We ran LAK ΔSCF on r2SCAN geometries on an O atom (neighbours Ga at 1.80 Å (which has 4 O), Ga at 1.80 Å (4 O); 2.68 Å from the defect) at an O vacancy holding one H (charge -1; as H on metal; the missing O was bonded to 3 Ga; nearest metals Ga at 1.6 Å, In at 1.8 Å, Ga at 2.1 Å, Ga at 3.1 Å and Ga at 3.4 Å) in a-InGaO (In:Ga = 1:5) (remark: not checked against measurements; a learned potential made the glass; metals trap two of the electrons, and in HSE06 such forms are almost never as stable as charge +1; without the cell's charged background, about 0.2 eV higher per unit of positive charge) and found that its O 1s chemical shift in binding energy, referenced to the average of all O sites in the defect-free film is -0.88 eV.